Calculated properties

When the initial uptake of bis(ethylcyclopentadienyl)ruthenium with no inhibitor on bare Ru(0001) versus hydroxylated monoclinic HfO2(-111), with 2.3 terminal OH and 2.3 bridging OH per nm² (precursor at 10 Pa) is calculated with transition-state theory on rev-vdW-DF2//r²SCAN+rVV10 (no better than guessing on published processes) (remark: this method missed its lab check on sticking probabilities; first steps on ideal surfaces, not a film's selectivity; this approach missed its lab check on selectivity; uptake on Ru(0001) may be too high; uptake on crystalline HfO2 may be too high), the log10 of the uptake rate on Ru(0001) over that on crystalline HfO2 (150 °C) is 19.3, the log10 of the uptake rate on Ru(0001) over that on crystalline HfO2 (250 °C) is 15.7 and the log10 of the uptake rate on Ru(0001) over that on crystalline HfO2 (350 °C) is 13.9.